rhombohedral CaBeMn$_3$O$_8$ (R$\bar{3}$m) / DFT-HSE06 / theoretical band gap: 3.10 eV
cubic PbZrO3 (Pm-3m) / G0W0 with spin-orbit coupling / theoretical band gap: 3.23 eV
As7TeO20 (C2), start: HSE06 / GW (G0W0 from HSE06) / theoretical band gap: 2.23 eV
rhombohedral La$_5$Sb$_4$P (R3m) / r²SCAN+rVV10 / theoretical band gap: 0.00 eV